1. amorphous Ga-Zn oxide (Ga:Zn = 2:1), O atom (neighbours Ga at 1.84 Å (which has 4 O), Ga at 1.87 Å (4 O), Zn at 2.06 Å (2 O); 3.32 Å from the defect) at an O vacancy (charge 0; the missing O was bonded to 2 Ga and 2 Zn; nearest metals Zn at 1.6 Å, Zn at 1.6 Å, Ga at 1.9 Å, Ga at 2.5 Å and Ga at 3.5 Å): LAK with a full core hole on r2SCAN geometries (remark: such values missed their lab check; a learned potential made the glass) O K-edge absorption onset shift relative to the same atom without the defect -0.46 eV, shift in the center of gravity of the O K-edge absorption relative to the same atom without the defect -0.06 eV
2. bare, unpassivated (001) surface of the monoclinic polymorph of HfO2, As atom (bonded to 3 H, and to Hf of the surface) of intact adsorbed AsH3, areal coverage of 0.95 per square nanometer: r2SCAN ΔSCF on r2SCAN+rVV10 geometries (remark: not checked against measurements; the surface is metastable, as it has a lower form) As 3d5/2 XPS peak shift in binding energy, referenced to As with 3 bonded H neighbours in AsH3 vapour -0.17 eV, initial-state contribution to the As 3d5/2 core-level shift relative to As bonded to 3 H in gas-phase AsH3 1.50 eV, As 3d5/2 BE shift due to final-state effects, referenced to As with 3 bonded H neighbors in AsH3 vapor -1.67 eV
3. (101) surface of α-cristobalite SiO2 with a single-silanol density of 4.9 nm⁻², C atom (in C3H9O2Si; bonded to 3 H and O; one of 2 alike) of the adsorbed product of the step O-H* + SiMe(OMe)3 → O-SiMe(OMe)2* + MeOH, areal coverage of 0.61 per square nanometer: r2SCAN on r2SCAN+rVV10 geometries (remark: the product may have lower forms) net Bader charge of the carbon atom in the ground state 0.47 e, Bader charge on core-ionised C, counting the hole's positive charge -0.55 e, Bader electrons gained by the adsorbate upon core-hole creation (overestimates the charge transfer) 0.08, initial-state C 1s CLS range over like atoms (max − min) 0.12 eV
4. hexagonal boron nitride, B_N–Mg_B center, at the measured lattice, charge -1, atom: Mg with 3 N at 1.93 to 2.24 Å and 1 B at 2.31 Å, part of the defect: r2SCAN (remark: leaves out electrons in basins with no nucleus) net Bader charge on Mg in the ground state 1.61 e
5. amorphous InGaZnO_x (In/Ga/Zn molar ratio 1/3/2), Ga atom (bonded to 4 O; 3.54 Å from the defect) at an O vacancy (charge +2; the missing O was bonded to 1 In, 1 Ga and 2 Zn; nearest metals Ga at 2.0 Å, Zn at 2.1 Å, Zn at 2.5 Å, In at 2.7 Å and Ga at 3.5 Å): r2SCAN (remark: such values missed their lab check; a learned potential made the glass; includes a lasting rearrangement of the glass) ⁷¹Ga quadrupolar coupling constant C_Q -16.4 MHz, asymmetry parameter η of the electric field gradient tensor 0.56
6. pristine MgO(100), surface O atom (bonded to 5 Mg, and to Si of the adsorbate; 0.1 Å above the adsorbate-free surface's top heavy atom) beside intact adsorbed SiH2(NEt2)2, areal coverage of 0.57 per square nanometer: r2SCAN on r2SCAN+rVV10 geometries net Bader charge of the oxygen atom in the ground state -1.70 e, Bader charge on core-ionised O, counting the hole's positive charge -0.99 e
7. m-Hf0.5Zr0.5O2 (P21/c) with 6.25% Se on the anion sublattice, stress-free, Hf16Zr16O60Se4 SQS supercell, one configuration: PBEsol (remark: not checked against measurements) energy above the polar orthorhombic phase (Pca2_1) -86.1 meV per formula unit
8. zircon-type ZrSiO4, Va_Si center, μ_tot(q = -1) = 1 μB, μ_tot(q = -2) = 0 μB, q = -2 in a metastable atomic configuration: HSE06 (remark: one charge is never the lowest (negative U); such values missed their lab check) relaxation energy in charge state -1, from the equilibrium geometry of charge state -2 2.17 eV, relaxation energy in charge state -2, from the equilibrium geometry of charge state -1 1.73 eV
9. hafnium nitride (HfN) (space group Fm-3m, no. 225), pure shear stress on the (111) plane in the [11-2] direction: RPBE (remark: the same calculation in r2SCAN missed its lab check; in r2SCAN an instability sets in before the peak) ideal shear strength (ISS) taken as the first peak in true stress 36.3 GPa
10. the transition state for diffusion of O into the Mo/Si-terminated tetragonal MoSi2(110) surface, the most weakly bound atom of an adsorbed layer of 5.6 O atoms/nm² (3 per cell), with the others left on the surface, between its most stable site on the surface and that up to 2.15 Å deep: rev-vdW-DF2 (remark: the saddle leads to a state with another adatom moved) height of the oxygen atom over the uppermost atoms of the pristine surface -0.17 Å, minimum O–Si interatomic distance 1.75 Å, distance from O to its nearest O neighbor in the adlayer 2.43 Å, QTAIM charge of O -1.39 e
11. amorphous indium gallium oxide with an atomic In:Ga ratio of 2:1, In atom (with a share of the trapped electrons; neighbours O at 2.13, 2.17, 2.24 and 2.40 Å; nearest metal Ga at 2.99 Å; 4.08 Å from the defect) at interstitial H (charge -1; as a hydroxyl; nearest metals In at 2.4 Å, In at 2.5 Å, In at 2.5 Å, In at 2.9 Å and Ga at 3.2 Å): LAK ΔSCF on r2SCAN geometries (remark: not checked against measurements; a learned potential made the glass; it may ionize in a larger cell; metals trap two of the electrons, and in HSE06 such forms are almost never as stable as charge +1; includes a lasting rearrangement of the glass; without the cell's charged background, about 0.2 eV higher per unit of positive charge) E_B(In 3d) − ⟨E_B(In 3d, defect-free film)⟩ -0.89 eV
12. Si(100)(2×1) with two H atoms per dimer (one on each Si), etch step H2O2(g) → H2O (near the surface, with no covalent bond to it) + O (on the site's neighbour Si and a further Si), with the surface's Si-Si and P-Si parted (the first reaction of H2O2 near the Si-Si back bond of (*Si)2(*SiH)SiH; doped with P; P in place of a subsurface Si, two bonds from the site), 1.18 nm² supercell: RPBE//r2SCAN+rVV10 (remark: r2SCAN+rVV10 missed its lab check on barriers; a state is metallic, and so sensitive to the k-mesh; another bond may react more easily; for very heavy doping, and the dopant's effect is uncertain by about 0.1 eV) activation barrier relative to the adsorbed reactants 0.22 eV, transition state energy E_TS referenced to the free reactants 0.36 eV, reverse barrier 3.76 eV, largest energy rise from any state to a later one on the reaction profile (overall barrier) 0.36 eV